Task: estimate the PET-OMat-S (machine-learned potential) result for Ni2Ru3Ba in P6/mmm (remark: without LO-TO splitting).
Answer: highest Γ-point phonon frequency 224 cm⁻¹

Q: What does GGA-PBEsol give for Cu3W in Fm-3m?
A: The electronic DOS in a window of about ±0.2 eV centered on the Fermi energy is 0.599 states/eV per atom and the mean magnitude of the group velocity on the Fermi surface is 3.400 10⁵ m/s.

Task: estimate the r2SCAN+D3(BJ)-ATM+SOC result for Zr2WTi2C5 in R-3m (at 12 GPa).
Answer: electronic DOS in a window of about ±0.4 eV centered on the Fermi energy 0.224 states/eV per atom

Task: estimate the HSE result for V2Os in P-3m1.
Answer: electronic DOS in a window of about ±0.2 eV centered on the Fermi energy 0.371 states/eV per atom and mean magnitude of the group velocity on the Fermi surface 6.972 10⁵ m/s

Task: estimate the r²SCAN result for GaLaOSe2 in P4/nmm.
Answer: atomic volume 21.4 A^3/atom

Task: estimate the GGA-PBEsol result for Cs2GeClBr5 in I4mm.
Answer: atomic volume 33.0 A^3/atom

Task: estimate the GGA-PBEsol result for AgTmS2 in R-3m (remark: doubtful).
Answer: electronic DOS in a window of about ±0.2 eV centered on the Fermi energy 2.190 states/eV per atom

Task: estimate the GGA-PBEsol result for Co4Fe4N in I4/mmm (shear strain of +2.4% between the [110] and [001] directions).
Answer: net magnetic moment μ 1.74 μB per atom

Task: estimate the optB88-vdW result for AgRu in Pm-3m (remark: doubtful: the cell is unstable against strain in DFT).
Answer: elastic stiffness constant C11 158.2 GPa, elastic stiffness constant C12 184.7 GPa and elastic stiffness constant C44 137.0 GPa

Q: What does GGA-PBEsol give for Sn3GaPd2Sc3 in P-6?
A: The E_form is -0.76 eV atom⁻¹.

Task: estimate the PBEsol+DMFT result for CoTaTe2 in P21/c (under 6 GPa pressure).
Answer: maximum PM-phase persistent d-shell moment 0.206 Bohr magnetons, largest instantaneous d-electron local moment 1.391 Bohr magnetons and quasiparticle mass renormalisation 1.234

Task: estimate the LDA result for B2Se3 in P3121.
Answer: calculated minimum vertical band gap 1.454 eV

Task: estimate the r²SCAN result for Mo2Ta3Nb4 in P-3m1.
Answer: isotropic shear modulus μ (Hill approximation) 46.47 GPa, Young's modulus (Voigt–Reuss–Hill average) 129.5 GPa, elastic stiffness constant C11 259.5 GPa, elastic stiffness constant C12 161.3 GPa, elastic stiffness constant C13 179.7 GPa and elastic stiffness constant C33 271.2 GPa

Measurements on unstrained CrSi2 (P6222) find a band gap of 0.3 eV (300 K).
Q: What does HSE give for C40 CrSi2 in P6222 ((0001)-plane biaxial strain: -1.5%)?
A: The calculated band gap E_g is 1.44 eV.

Q: What does revM11 give for Hg2PbSTe2 in Imm2?
A: The calculated minimum vertical band gap is 5.086 eV.

Task: estimate the GGA-PBEsol result for ZnV4C2As in P-6m2 (ε_[11-20] = -1.5%, uniaxial).
Answer: electronic DOS in a window of about ±0.2 eV centered on the Fermi energy 0.526 states/eV per atom, E_strain 2.392 meV atom⁻¹ and uniaxial stress (tension positive) -4.489 GPa

Task: estimate the LDA result for Ga2Ba2O5 in Ima2 (at the lattice parameters of Ba2In2O5).
Answer: m_e* 0.16 m₀

Task: estimate the GGA-PBEsol result for Ba4Pd in Pm-3m.
Answer: electronic DOS in a window of about ±0.2 eV centered on the Fermi energy 0.858 states/eV per atom, isotropic shear modulus μ (Hill approximation) 9.58 GPa, Young's modulus (Voigt–Reuss–Hill average) 23.98 GPa, elastic stiffness constant C11 30.04 GPa, elastic stiffness constant C12 9.15 GPa and elastic stiffness constant C44 9.04 GPa

Task: estimate the r2SCAN+SOC result for SrCo2O3 in Cmmm.
Answer: calculated band gap E_g 0.00 eV

Task: estimate the PET-MAD-S 1.6 (machine-learned potential) result for SnMgCs2S4 in I-42m (remark: without LO-TO splitting).
Answer: highest Γ-point phonon frequency 356 cm⁻¹

Q: What does r2SCAN+D3(BJ) give for ZrS2 in P63mc (+1% (0001) biaxial strain, out-of-plane dimension fixed)?
A: The m_e* is 0.75 m₀.

Q: What does rev-vdW-DF2 give for Bi2Mg3S2Cl8 in C2/m?
A: The calculated minimum vertical band gap is 1.932 eV.

Q: What does GGA-PBEsol give for ZrCuF6 in I4/m (remark: doubtful: the cells may differ in a second way, such as a distortion that only some of them made, so their differences needn't come from the stated change)?
A: The lattice parameter a is 5.657 Å, the unit cell dimension c is 8.018 Å and the mean nearest-neighbor separation is 2.000 Å.

Q: What does MACE-MPA-0 (machine-learned potential) give for Co5Sc4Mg in P4/mmm?
A: The bulk modulus is 111 GPa.